formula  symmetry  system  theory  remark  result
CaRhAl4Si2  P4/mmm  -  GGA-PBEsol  -  elastic modulus C33 175.2 GPa; elastic modulus C44 61.84 GPa; ν (Hill average) 0.257; longitudinal wave velocity of the polycrystalline aggregate 6.877 km/s; shear sound speed (polycrystalline) 3.931 km/s; θD^el 499.7 K
fluorite-type Sn2Pt  -  -  MS-B86bl  -  formation energy from the elements -0.5 eV per atom
TlPS2TeSe  P1  -  GGA-PBEsol  -  lowest optical phonon frequency at Γ (imaginary shown as negative) 51.20 1/cm
Rh3Al5  P-6m2  -  HSE  -  lowest optical phonon frequency at Γ (imaginary shown as negative) 53.68 1/cm
ZnCs4P2  R-3m  biaxial ε∥ = -1.6%, (0001) plane  GGA-PBEsol  -  theoretical energy band gap 1.0 eV
Ir2Ti2Ca  I4/mmm  under an applied pressure of 7.5 GPa  GGA-PBEsol  -  volume 18 A^3/atom
ZrPtGe  P63mc  -  LDA  -  formation energy from the elements -1.0 eV per atom
Bi2TlAg3O6  C2/m  -  r²SCAN  -  CBM effective mass 0.75 m_e
B2AsP  P-4m2  -  GGA-PBEsol  -  incompressibility 155 GPa
FeTi3  Immm  -  HSE  -  volume 15 A^3/atom
MnCdTe2  Pmm2  keeping the CdZnTe2 lattice  r²SCAN  without LO-TO splitting  highest Γ-point phonon frequency 212 1/cm
Li2SrGeSe2S2  Fmm2  -  r²SCAN  -  volume 23 A^3/atom
BeMgCd4Se5Te  Cm  -  GGA-PBEsol  without LO-TO splitting  highest Γ-point phonon frequency 471 1/cm
CuPt-ordered Ga0.5Al0.5As  -  biaxial ε∥ = -1.5%, (0001) plane  r²SCAN  -  lattice constant a 3.952 Å; unit-cell edge length c 19.78 Å; ρ 4.591 g/cc; mean distance to the closest neighbouring atom 2.432 Å; min. As–1NN distance 2.430 Å; longest center-to-vertex distance in the As coordination polyhedron 2.456 Å
Sc4CS3  Cmmm  -  HSE  -  incompressibility 116 GPa
Ta5Mo  Cmmm  -  HISS  -  density of states within about 0.2 eV of the Fermi energy 0.738 states/eV per atom